When P(Al) in alpha-alumina (charge -2, C3 symmetry) is calculated with PBEsol at r²SCAN's lattice, the mean distance from P to 3 O neighbours (for the defect's P) is 1.932 Å.